First-principles data

- Hf5TaRu6 (space group Immm), (001) surface, 6.8 Å film: r2SCAN+SOC (remark: doubtful: it includes the strain energy of another functional's geometry) E_surf 2.4 J/m2
- tetragonal SnNi2Pu2(100) surface (space group P4/mbm, #127), 7.0-Å-thick slab: PBEsol (remark: not the ground state) mean nearest-neighbour distance 2.576 Å, extent of the slab's atomic coordinates along the surface normal 5.714 Å, min. internuclear distance 2.387 Å
- monoclinic MoZr2N3 (space group C2/m, #12), neutral vacancy on the N sublattice (V_N) (site 2 of 4), 36-site supercell: r²SCAN average DOS within approximately ±0.4 eV of the Fermi level 0.316 states/eV per atom
- orthorhombic Li2KAs(100) surface (space group Pmmn, #59), 8.9-Å-thick slab: HSE06 mean nearest-neighbour distance 2.692 Å, extent of the slab's atomic coordinates along the surface normal 6.806 Å, min. internuclear distance 2.424 Å